According to r2SCAN+rVV10, a surface Al atom (bonded to 3 O, and to O of the adsorbate; 0.5 Å above the adsorbate-free surface's top heavy atom) beside reacted acetylacetone (enol) (split into C5H7O2 (on Al) and H (on O)) on bare α-Al2O3(0001) (coverage 0.73 per nm²) (remark: other products may be lower) has a shortest bond length Al-O of 1.71 Å, a longest bond length Al-O of 1.83 Å and a bond length Al-O (to the adsorbate) of 1.81 Å.